Simulation summary

adsorbed Ag monomer on compressively strained Mo(110) (3%, biaxial) by r²SCAN+rVV10 -> shortest distance to an Mo atom at the transition state of the lowest-barrier hop 2.70 Å, height above the topmost atom of the clean surface at the saddle point of the lowest-barrier hop 2.32 Å, atoms-in-molecules (AIM) charge at the saddle point of the minimum-barrier hop -0.18 e, adatom local spin magnetic moment, magnitude, by Hirshfeld analysis at the saddle of the minimum-barrier hop 0.00 μ_B